DFT results

Crystal; Symmetry; System; Method; Remark; E_f [eV]
Tl3NbS2Se2; Fmm2; neutral S-on-Tl antisite (6-fold site), 32-atom cell, from the pure elements; PET-OMat-S (machine-learned potential); -; 1.21
SnGeO4; P2/c; neutral Sn vacancy, 24-atom cell, from the pure elements; r2SCAN+D3(BJ)-ATM; doubtful: it includes the strain energy of another functional's geometry; 11.89
MgCdZn2O4; Pm; neutral H interstitial, 32-atom cell, from the pure elements; PET-OMat-S (machine-learned potential); -; 0.54
trigonal Ga3InSe4; P3m1, trigonal; neutral gallium vacancy defect (VGa) (site 3 of 3), 32-atom supercell, referenced to the pure elements; PET-OMat-S+D3(BJ) (machine-learned potential); -; 2.33
inverse spinel Ga2MgO4; Imma, orthorhombic; neutral gallium vacancy defect (VGa) (4-fold site), 28-atom supercell, referenced to the pure elements; r2SCAN+rVV10; doubtful: it includes the strain energy of another functional's geometry; 10.45
orthorhombic Al2In3As2Sb3; Imm2, orthorhombic; neutral antimony on the indium site (SbIn) (site 2 of 3), 30-atom supercell, referenced to the pure elements; optB88-vdW; doubtful: it includes the strain energy of another functional's geometry; 1.53
C14 Al2Hf; P63/mmc, hexagonal; neutral boron in an interstitial position (B_{i}), 36-atom cell, Al-rich growth conditions; AM05; doubtful: it includes the strain energy of another functional's geometry; 2.20
monoclinic NbTaAsP; Cm, monoclinic; neutral arsenic on the niobium site (AsNb) (next to 2 As and 4 P), 36-atom supercell, referenced to the pure elements; MACE-MPA-0+D3(BJ) (machine-learned potential); -; 3.34
orthorhombic Ti5Zr3N4; Amm2, orthorhombic; neutral titanium on the zirconium site (TiZr) (site 2 of 3), 24-atom supercell, referenced to the pure elements; PBEsol; -; -0.05
orthorhombic Mo3WC4; Pmm2, orthorhombic; neutral molybdenum vacancy defect (VMo) (site 1 of 2), 32-atom supercell, referenced to the pure elements; MACE-MPA-0 (machine-learned potential); -; 4.45
orthorhombic AlIn2N3; Imm2, orthorhombic; neutral nitrogen vacancy defect (VN) (next to 1 Al), 30-atom supercell, referenced to the pure elements; LDA; doubtful: it includes the strain energy of another functional's geometry; 3.07
half-Heusler NiScSb; F-43m, cubic; neutral native antimony interstitial (Sb_{i}), 24-atom supercell, referenced to the pure elements; LDA; doubtful: it includes the strain energy of another functional's geometry; 4.60
hexagonal ReNbB4; P-6m2, hexagonal; neutral niobium vacancy defect (VNb), 48-atom supercell, referenced to the pure elements; LDA; -; 4.97
rhombohedral Pd4Y3; R-3, rhombohedral; neutral palladium vacancy defect (VPd) (site 1 of 3), 28-atom cell, Pd-rich growth conditions; SevenNet-l3i5 (machine-learned potential); -; 1.44
B3 AlP; -; neutral phosphorus on the aluminum site (PAl), 54-atom cell, P-rich growth conditions; MACE-MPA-0 (machine-learned potential); -; 1.55
trigonal TaWS3Se; P3m1, trigonal; neutral sulfur vacancy defect (VS) (site 2 of 6), 36-atom supercell, referenced to the pure elements; rVV10; -; 3.62
hexagonal W2SSe3; P-6m2, hexagonal; neutral selenium on the tungsten site (SeW) (site 1 of 3), 36-atom supercell, referenced to the pure elements; PBE+D3(BJ); -; 4.89
cubic Zr3N4; I-43d, cubic; neutral nitrogen vacancy defect (VN), 28-atom cell, N-rich growth conditions; PBE; doubtful: it includes the strain energy of another functional's geometry; 3.62
Al3PAsSb; P3m1; neutral O interstitial, 24-atom cell, from the pure elements; PBE; doubtful: it includes the strain energy of another functional's geometry; -2.15
monoclinic Al4GaSb5; Cm, monoclinic; neutral native antimony interstitial (Sb_{i}), 30-atom supercell, referenced to the pure elements; PBE; doubtful; 2.87
AlGaO3; R3c; neutral Ga vacancy, 40-atom cell, from the pure elements; SevenNet-l3i5 (machine-learned potential); -; 8.56
cubic Fe8NiCo3; Pm-3m, cubic; neutral nickel on the cobalt site (NiCo), 24-atom supercell, referenced to the pure elements; PET-OMat-S (machine-learned potential); -; -0.10
2H-LiNbS2; P63/mmc; neutral S vacancy, 32-atom cell, from the pure elements; PET-OMat-S (machine-learned potential); -; 3.85
rhombohedral In4PAs3; R3m, rhombohedral; neutral arsenic vacancy defect (VAs) (site 3 of 3), 32-atom supercell, referenced to the pure elements; PBEsol; -; 2.33
trigonal Mg3Se2Te; P-3m1, trigonal; neutral selenium on the tellurium site (SeTe), 54-atom supercell, referenced to the pure elements; PET-OMAD-S+D3(BJ) (machine-learned potential); -; -0.92
trigonal Si2CGe; P3m1, trigonal; neutral germanium on the carbon site (GeC), 36-atom supercell, referenced to the pure elements; PBEsol; -; -0.58
orthorhombic Al2Ti; Cmcm, orthorhombic; neutral aluminum vacancy defect (VAl) (next to 6 Al and 6 Ti), 36-atom cell, Ti-rich growth conditions; PBEsol; -; 1.75
rhombohedral Sb2Te3; R-3m, rhombohedral; neutral antimony vacancy defect (VSb), 35-atom cell, Te-rich growth conditions; MACE-MPA-0+D3(BJ) (machine-learned potential); -; 0.58
Heusler Pd2LiGe; Fm-3m, cubic; neutral germanium vacancy defect (VGe), 32-atom supercell, referenced to the pure elements; PET-OMAD-S (machine-learned potential); -; 2.25
trigonal SiGe; P3m1, trigonal; neutral germanium vacancy defect (VGe), 36-atom cell, Si-rich growth conditions; MACE-MPA-0 (machine-learned potential); -; 2.79
trigonal Pd12Th3Hf; P-3m1, trigonal; neutral hydrogen in an interstitial position (H_{i}), 32-atom supercell, referenced to the pure elements; r2SCAN+D3(BJ)-ATM; -; 0.63
Nb3W2C2N3; P3m1; neutral C vacancy (site 1 of 2), 40-atom cell, from the pure elements; r2SCAN+rVV10; doubtful: it includes the strain energy of another functional's geometry; 3.42